Calculated properties

crystal & space group & system & theory & remark & result \\
\hline
In3GaTe4 & I-42m & (100) surface, 8.3 Å film & r²SCAN & - & valence band maximum below the vacuum level 5.34 eV \\
h-TiAl2 & - & neutral vacant Al site (site 3 of 3), simulation box of 36 atoms & PBE & - & electronic density of states near the Fermi level (within about 0.4 eV) 0.570 states/eV per atom \\
NbRuAl2 & I-4m2 & (100) surface, 5.9 Å film & rSCAN & - & electronic density of states near the Fermi level (within about 0.2 eV) 0.547 states/eV per atom \\
MoP (molybdenum phosphide) & No. 187 & - & r²SCAN & doubtful: it includes the strain energy of another functional's geometry & enthalpy of formation -0.71 eV per atom \\
CsH2AsO4 (CDA) & No. 11 & - & PBEsol & - & conduction-band effective mass 0.52 m₀ \\
rutile stannic oxide & - & neutral F at an interstitial site, oxygen-rich, 24 atoms/cell & PBEsol & - & defect formation energy 1.12 eV \\
AgAuNi4Sn4 & Pm & As substituting for Sn (site 2 of 4), 25% As & LDA & - & electronic density of states near the Fermi level (within about 0.4 eV) 0.397 states/eV per atom \\
MoSiC2 & No. 156 & neutral vacant Si site (site 1 of 2), simulation box of 32 atoms & rev-vdW-DF2 & - & electronic density of states near the Fermi level (within about 0.4 eV) 0.464 states/eV per atom \\